Within LDA, a (101̄0)-oriented surface of Al₃Ni₂Co in P3̄m1, trigonal (film 10.5 angstroms in thickness) (remark: doubtful: it includes the strain energy of another functional's geometry) is found to have a surface energy of 2.40 J/m².
Within PBE+D3(BJ), the (0001) surface of trigonal Te in P3121 (11.9 Å film) (remark: doubtful: it includes the strain energy of another functional's geometry) is found to have a surface energy of 0.57 J/m².
Within PET-OMat-S (machine-learned potential), the (100) surface of ε-Cu3Sn in Pmmn (4.3 Å film) is found to have a surface energy of 0.97 J/m².
The (010) surface of BaPb in Cmcm (6.5 Å film) was studied in PW91 (remark: doubtful: it includes the strain energy of another functional's geometry), where its surface energy equals 0.26 J/m².
The (11-20) surface of Gd2O2Se in P-3m1 (7.7 Å film) was studied in MACE-MPA-0+D3(BJ) (machine-learned potential), where its surface energy equals 1.44 J/m².
The (111) surface of fluorite CdF2 in Fm-3m (12.5 Å film) was studied in WC (remark: doubtful: it includes the strain energy of another functional's geometry), where its surface energy equals 0.53 J/m².
Within GGA-PBEsol, the (110) surface of CoNi2Cu2 in I4/mmm (3.5 Å film) is found to have a surface energy of 2.34 J/m².
Within GGA-PBE, a (1 1 0)-oriented surface of ZnIrHfCa in F4̄3m, cubic (film 7.0 angstroms in thickness) (remark: doubtful: it includes the strain energy of another functional's geometry) is found to have a surface energy of 1.13 J/m².
The (11-20) surface of Cs2O in R-3m (4.3 Å film) was studied in PBE+D3(BJ) (remark: doubtful: it includes the strain energy of another functional's geometry), where its surface energy equals 0.16 J/m².
A (0 0 1)-oriented surface of TaCuS₃ in Pnma, orthorhombic (film 17.5 angstroms in thickness) was studied in AM05 (remark: doubtful: it includes the strain energy of another functional's geometry), where its surface energy equals 0.14 J/m².
A (1 0 1)-oriented surface of Bi₂O₂Se in I4/mmm, tetragonal (film 11.1 angstroms in thickness) was studied in r²SCAN (remark: doubtful: it includes the strain energy of another functional's geometry), where its surface energy equals 0.45 J/m².
Within MACE-MPA-0 (machine-learned potential), a (0 0 1)-oriented surface of MnP-type IrSi in Pnma, orthorhombic (film 6.3 angstroms in thickness) is found to have a surface energy of 2.13 J/m².
A (1 0 0)-oriented surface of δ-Ni₃Ta (film 6.3 angstroms in thickness) was studied in EAM (force field), where its surface energy equals 2.04 J/m².
A (1 1 0)-oriented surface of PaYO₄ in I4₁/amd, tetragonal (film 3.8 angstroms in thickness) was studied in SevenNet-0 (machine-learned potential), where its surface energy equals 0.91 J/m².
A (112̄0)-oriented surface of MgSiN₂ in P3m1, trigonal (film 6.2 angstroms in thickness) was studied in PET-OMAD-S (machine-learned potential), where its surface energy equals 1.06 J/m².
Within GGA-PBE, a (112̄0)-oriented surface of GaInSb₂ in P3m1, trigonal (film 8.9 angstroms in thickness) (remark: doubtful: it includes the strain energy of another functional's geometry) is found to have a surface energy of 0.32 J/m².